diamond-cubic Ge (Fd-3m), N on Ge's site next to interstitial O, net spin 1 μB at charge 0 and 0 μB at charge -1 | HSE06 (remark: such energies were too low in their lab check) | vertical transition energy for radiative electron capture, initial charge state 0: 0.13 eV | vertical optical ionization energy, hole to the valence band, initial charge state 0: 0.66 eV
non-crystalline In–Ga–Zn oxide with [In]:[Ga]:[Zn] = 3:1:1, In atom (bonded to 6 O at 2.10 to 2.28 Å), defect-free, quenched sample 7 | HSE06 on r2SCAN geometries (remark: such values missed their lab check, which had only other elements; a learned potential made the glass) | quadrupole coupling constant C_Q of ¹¹⁵In: 197 MHz
AlN, Ru_Al, charge -2, spin 3/2, about C3v symmetry, nucleus: Ru with 4 N at 2.16 to 2.21 Å, part of the defect and with the most spin | r2SCAN on HSE06 geometries (remark: not checked against measurements) | ¹⁰¹Ru quadrupole coupling constant C_Q: 10.9 MHz
amorphous Ga-Zn-O with Ga:Zn = 5:1, nearest metal to an H on metal at interstitial H (charge -1) | r2SCAN (remark: such values missed their lab check; a learned potential made the glass; some sites include a lasting rearrangement of the glass; most sites probably have a lower form) | maximum absolute ⁷¹Ga quadrupolar coupling constant C_Q among 26 sites where that atom is Ga: 35.5 MHz | 1σ scatter in the magnitude of C_Q(⁷¹Ga) over 26 sites occupied by Ga: 7.4 MHz | average absolute C_Q of ⁷¹Ga, 11 sites with 3 O and 1 H neighbours: 21.6 MHz | average absolute C_Q of ⁷¹Ga, 13 sites with 4 O and 1 H neighbours: 22.7 MHz
hafnon (HfO4Si), H_i-B_Si pair, charge +1, spin 1/2, about C1 symmetry, nucleus: Si with 4 O at 1.62 to 1.63 Å, 3.2 Å from the atom with the most spin | HSE06 (remark: the isotropic part lacks core polarization) | eigenvalue of A(²⁹Si) closest to zero: 0.29 MHz | ²⁹Si hyperfine parameter A_2 (principal values ordered by magnitude): 1.32 MHz | largest-magnitude principal value of the ²⁹Si hyperfine tensor: 1.45 MHz
TaC (Fm-3m), Ca migration by the vacancy mechanism, on Ta's site, paired with a vacancy of Ta | r2SCAN (remark: not checked against measurements; a saddle isn't fully relaxed; activation energies built on it missed their lab check) | barrier to long-range 3D migration: 5.43 eV | maximum saddle-point energy of the dopant-moving jumps, with the lowest dopant–vacancy pair as zero: 4.27 eV
fluorinated (-111) surface of monoclinic ZrO2 with 18.0 F atoms per nm², reaction ZrBr* + F* + SiBr4(g) → ZrBr2* + SiFBr3(g) at a top Zr atom (originally bonded to 6 F; already out on the surface, 6.4 Å from its lattice site), in a rebuilt form of the surface, 1.33 nm² cell | HSE06-D3(BJ)//r2SCAN+rVV10 (remark: not checked against measurements; the surface has many rebuilt forms, and lower ones may exist; the surface is metastable, as it has a lower form) | reaction energy of ligand uptake: -0.29 eV
pristine Co(0001), P atom (bonded to 3 H, and to 2 Co of the surface) of intact adsorbed PH3, coverage 1.19 per nm² | PBEsol ΔSCF on r2SCAN+rVV10 geometries (remark: its lab check passed, but had no case like this; at best metastable, as a reacted form is lower) | P 2p3/2 binding energy (referenced to the Fermi level, calibrated to one measured line): 130.28 eV
unmodified NiAl (110) surface, ordered monolayer of the thiol C11H25NS (R-SH → RS* + ½ H2, R = 11-aminoundecyl), 3.46 molecules per nm², 2 per cell | optB88-vdW on rev-vdW-DF2 geometries (remark: not checked against measurements; noisy by about 0.05 eV) | work function of the bare surface: 4.90 eV
gaseous SiH2(PH3), name: dihydrido(phosphine)silicon | r2SCAN-D4//ωB97X-D3(BJ) (remark: not checked against measurements) | adiabatic electron affinity (anion is a weakly bound complex of fragments): 0.33 eV | VDE of the anion (dissociated into weakly bound fragments): 1.49 eV
zinc-blende ZnS (F-43m), Ti on Zn's site, in its lowest form at each charge | HSE06 (remark: not checked against measurements) | V_rel (q = +1, E_F = VBM): 8.3 Å³ | ΔV_rel (q = +1, E_F = E_C): 18.4 Å³ | minimum dE_f/dε over defect orientations for biaxial tensile strain in the (001) plane, q = +1, E_F at the VBM: -38 meV/% | maximum dE_f/dε over defect orientations for biaxial tensile strain in the (001) plane, q = +1, E_F at the VBM: -19 meV/% | lowest slope of formation energy vs. tensile strain among defect orientations, uniaxial stress along [110], charge +1, Fermi level at the valence band maximum: -19 meV/% | upper limit over orientations of the formation energy vs. tensile strain slope, uniaxial stress along [110], charge +1, Fermi energy at the valence band edge: -10 meV/%
hydroxylated α-Al2O3(0001), with 15.3 bridging OH per nm², reaction O-H* + VCl4 → O-VCl3* + HCl (first ligand exchange), 1.37 nm² cell | r2SCAN+rVV10 (remark: other bonds change too) | zero-point vibrational energy (ZPVE) correction to the barrier height, measured from the adsorbed state: -0.17 eV | zero-point energy correction to the transition-state energy relative to the separated reactants: -0.16 eV | ΔZPE_ads before reaction: 0.01 eV | ΔE_ZPE of the overall reaction, from separated reactants to separated products: -0.14 eV
O-vacancy complex with 2 N in place of 2 neighboring O, near the interface between amorphous Al2O3 and the amorphous InGaZnO4 beneath it, 0.6 Å into the amorphous Al2O3 from interface 1 | TASK (remark: one site in one model; a metastable level in HSE06; involves a charge at which two N have bonded as N2 or its anion; a nearby site is lower; a lower state of another sort isn't counted; the defect moves or rebonds away from this site; includes a wider rearrangement of the stack; an unsure charge correction; the same calculation in HSE06 missed its lab check) | Fermi level above the amorphous InGaZnO4 VBM at which charge states +5 and +4 have equal formation energy: 1.89 eV
InP (F-43m) with Sn on 3.12% of the P sites (6.1×10²⁰ cm⁻³), periodic array of neutral dopants, at the undoped r2SCAN+rVV10 lattice, no spin-orbit coupling | TASK on r2SCAN geometries (remark: not checked against measurements; its carriers are neither clearly free nor bound) | net magnetic moment per dopant: 0.74 μB | atom-resolved magnetic moment M(Sn): 0.15 μB | magnetic moment on the atoms neighboring Sn: 0.07 μB
the aqueous oxidation of the Si-Si bond of Si(SiH3)3-SiH3 (a cluster model of silicon) by H2O2 with NH3, 3 further explicit waters, etchant at 1 mol/L, its parts already together, multistep oxidation | B3LYP-D4/C-PCM (remark: this method missed its lab check) | ΔG at 25 °C from the lower to the upper of the two points defining the ωB97M-V barrier: 80.9 kJ mol⁻¹
reaction Mo((CH3)3CN)2Cl2* + O* → Mo(CH3C(CH2)(CH3)N)((CH3)3CN)Cl2* + OH* on Mo(110) precovered with 9.1 O per nm², 1.75 nm² cell | rev-vdW-DF2 (remark: this method missed its lab check on clean surfaces' barriers; the clean surface's cell may differ in width) | ΔΔE_TS (covered − clean, each vs. gas phase): 2.28 eV
initially bare Si(100), with buckled dimers (p(2×2)), then modified (added Br: 3.4 per nm²), recoil ejection of Br from the surface, kick along the outward normal to the Br atom, which has 1 Br-Si bond to the surface and is outermost, 1.18 nm² cell at 0 K | r2SCAN | Br–Si bond length to the surface before the recoil: 2.23 Å | QTAIM charge of the kicked Br atom prior to the kick: -0.66 e
O adatom on Rh(111) with 2.5 Me-amd per nm² preadsorbed, 1.57 nm² cell, Me-amd: N,N'-dimethylacetamidinate | optB88-vdW//rev-vdW-DF2 (remark: the same calculation in rev-vdW-DF2 missed its lab check on clean surfaces; the clean surface's cell may differ in width) | ΔE_ads relative to the clean surface (positive = weaker adsorption): -0.06 eV
V_O near the SiO2/GaN(1-100) interface, 5.4 Å into the amorphous SiO2 from interface 1, at a site bonded to 2 Si | HSE06 (remark: one site in one model) | net spin magnetic moment in charge state +1: 1 μB | shortest distance between Si atoms on opposite sides of the vacancy, charge state +1: 2.82 Å | max. Hirshfeld spin per atom (Si, q = +1): 0.35 μB
bulk InP (F-43m) in which 1.56% of the indium sites are occupied by gallium (impurity density 3.1×10²⁰ cm⁻³), periodic array of neutral dopants, at the undoped r2SCAN+rVV10 lattice, no spin-orbit coupling | LAK on r2SCAN geometries (remark: not checked against measurements) | calculated undoped host band gap: 1.606 eV | calculated gap between occupied and unoccupied bands of the doped supercell at the sampled k-points: 1.591 eV
polar orthorhombic (Pca21) HfO2 with Y on 9.38% of the cation sites and V on 9.38% of the cation sites, stress-free, one quasi-random Hf26Y3V3O64 cell | LDA (remark: not checked against measurements) | calculated energy band gap (counting any defect levels): 1.7 eV
InP, N_P-Cd_In pair, charge -1, C3v symmetry, local vibrational mode: the highest of 2, 2-fold degenerate | r2SCAN | harmonic wavenumber: 476 1/cm | harmonic mode frequency ω (64-site supercell, Brillouin zone sampled at one point): 480 1/cm | ν̃_harm (¹⁴N → ¹⁵N at the defect's N): 461 1/cm
gas-phase adduct of Sn(CH3)2F2 with HF preceding protonolysis to Sn(CH3)F3 and CH4, singlet | ωB97M-V//ωB97X-D3(BJ) (remark: not checked against measurements) | H_rel (298 K, separated reactants as zero): -38.8 kJ mol⁻¹
ligand-exchange equilibrium [Ni(H2O)6]²⁺ + C6H18N4 ⇌ [Ni(C6H18N4)(H2O)2]²⁺ + 4 H2O in water, ligand, in any protonation state: triethylenetetramine | ωB97M-V/SMD//B3LYP-D4 with 12 explicit outer waters (remark: this method missed its lab check; the method's mean absolute error on like measurements is 2.5 log units) | log10 of the complex formation constant at 25 °C: 21.0 | standard Gibbs free energy of reaction at 25 °C: -119.9 kJ mol⁻¹